AlIn3P4 (P-43m), +2% uniaxial strain along [110] / PBEsol / reciprocal of the direction-averaged inverse hole effective mass 0.221 m₀ / strain energy per atom 2.746 meV/atom / stress along the uniaxial loading direction (positive for tension) 1.821 GPa
Hf2SnGeO8 (Cmmm), +0.5% (001) biaxial strain / PBE / reciprocal of the direction-averaged inverse hole effective mass 1.769 m₀
TiO2-B / GFN1-xTB (tight binding) (remark: doubtful) / reciprocal of the direction-averaged inverse hole effective mass 3.046 m₀; vs measured: TiO2 (anatase, I41/amd): hole mass = 0.8 m_e (298 K)
Mg2Zn3O5 (I-4m2), +0.75% [001] uniaxial strain / PBEsol (remark: doubtful: the differences between the cells may be largely numerical noise or rounding) / reciprocal of the direction-averaged inverse hole effective mass 0.872 m₀
zincblende GeC (F-43m), (001)-plane biaxial strain: +3%, cell clamped out of plane / GLLB-SC / reciprocal of the direction-averaged inverse hole effective mass 0.334 m₀
BaO (P4/nmm), on the lattice of PbO / PBE+D3(BJ) (remark: doubtful) / reciprocal of the direction-averaged inverse hole effective mass 1.510 m₀
HfZrO4 (P21/m), -1.6% (001) biaxial strain / PBEsol (remark: doubtful) / reciprocal of the direction-averaged inverse hole effective mass 1.462 m₀
K3LaI6 (Fm-3m) / vdW-DF-cx (remark: doubtful) / reciprocal of the direction-averaged inverse hole effective mass 1.335 m₀
ScCu2InO4 (P312) / PW91 / reciprocal of the direction-averaged inverse hole effective mass 3.228 m₀
GaAlN2 (C2) / PBEsol / reciprocal of the direction-averaged inverse hole effective mass 0.473 m₀
1T-SnSe2, [1-100], [0001] shear strain component = +1.8% / PBEsol+D3 (remark: doubtful: the gap is so narrow that the bands may be inverted) / reciprocal of the direction-averaged inverse hole effective mass 0.464 m₀
CaZrO2Se (P4/mmm) / PBE (remark: doubtful) / reciprocal of the direction-averaged inverse hole effective mass 1.675 m₀
thortveitite-type Y2Si2O7, -0.8% (100) biaxial strain / PBE (remark: doubtful) / reciprocal of the direction-averaged inverse hole effective mass 2.362 m₀
Lu2Hf2O7 pyrochlore / PW91 (remark: doubtful) / reciprocal of the direction-averaged inverse hole effective mass 0.762 m₀
Li2TaNbO6 (Fm-3m), at 2.5 GPa / PBEsol (remark: doubtful) / reciprocal of the direction-averaged inverse hole effective mass 1.610 m₀
InGaO3 (Cm), +2% [010] uniaxial strain / revPBE / reciprocal of the direction-averaged inverse hole effective mass 1.971 m₀